Simulation summary

When NaLa2FeO6 (space group P21/c) is calculated with r2SCAN+U, the calculated Kane energy E_P of the lowest direct interband transition is 0.06 eV, the calculated blueshift of the optical absorption onset from the electronic band gap is 0.17 eV, the Δn(589 nm) is 0.141 and the refractive index at a wavelength of 589 nm is 3.32.

When the thallium zinc niobium oxide Tl₄ZnNb₂O₈ (space group C2/m) is calculated with DFT-r2SCAN, the calculated Kane energy E_P of the lowest direct interband transition is 0.22 eV.

When the cesium lithium tantalum oxide Cs₂LiTaO₄ (space group Pca2₁) (gap: HSE06, wavelength: 470, thickness: 500) is calculated with DFT-r2SCAN, the calculated Kane energy E_P of the lowest direct interband transition is 0.01 eV.

When the magnesium niobium oxide Mg₆NbO₈ (space group Cmme) (gap: G0W0, wavelength: 589, thickness: 500) is calculated with DFT-r2SCAN, the calculated Kane energy E_P of the lowest direct interband transition is 0.00 eV.

When the copper vanadium oxide Cu₃VO₄ (space group I-42m) is calculated with r2SCAN+U, the calculated Kane energy E_P of the lowest direct interband transition is 0.03 eV, the calculated blueshift of the optical absorption onset from the electronic band gap is 0.64 eV, the Δn(589 nm) is 0.701 and the refractive index at a wavelength of 589 nm is 2.04.

When the aluminum telluride Al₂Te₃ (space group Imm2) is calculated with r2SCAN+rVV10, the calculated Kane energy E_P of the lowest direct interband transition is 0.01 eV.

When Sb₄B₂O₉ (space group P2₁) (gap: HSE06, wavelength: 589, thickness: 500) is calculated with DFT-r2SCAN, the calculated Kane energy E_P of the lowest direct interband transition is 0.00 eV.

We ran r2SCAN+rVV10 on InBO₂ (space group P-6m2) and found that its calculated Kane energy E_P of the lowest direct interband transition is 1.93 eV.

We ran DFT-r2SCAN on ordered PbHf₀.₂₅Ti₀.₇₅O₃ (space group I4mm) and found that its calculated Kane energy E_P of the lowest direct interband transition is 0.04 eV.

When the magnesium niobium oxide MgNb₂O₄ (space group Pnnm) (gap: G0W0, wavelength: 1550, thickness: 500) is calculated with DFT-r2SCAN, the calculated Kane energy E_P of the lowest direct interband transition is 0.00 eV.

When gamma′-GaSe is calculated with DFT-r2SCAN, the calculated Kane energy E_P of the lowest direct interband transition is 2.93 eV.

We ran DFT-r2SCAN on ZrMo6S8 (space group P1) (gap: G0W0, wavelength: 589, thickness: 100) and found that its calculated Kane energy E_P of the lowest direct interband transition is 0.05 eV.

When Y3Zr9Pt9Au3Sb16 (space group P1) is calculated with DFT-r2SCAN, the calculated Kane energy E_P of the lowest direct interband transition is 0.23 eV.

When the calcium niobium oxide CaNb₂O₄ (space group Pbcm) is calculated with r2SCAN+rVV10, the calculated Kane energy E_P of the lowest direct interband transition is 1.47 eV.

When ordered MgTe₀.₅Se₀.₅ (space group P3m1) is calculated with r2SCAN+rVV10, the calculated Kane energy E_P of the lowest direct interband transition is 1.27 eV.

When ordered CaHf₀.₂₅Ti₀.₇₅SiO₅ (space group P-1) (gap: G0W0, wavelength: 266, thickness: 500) is calculated with DFT-r2SCAN, the calculated Kane energy E_P of the lowest direct interband transition is 0.00 eV.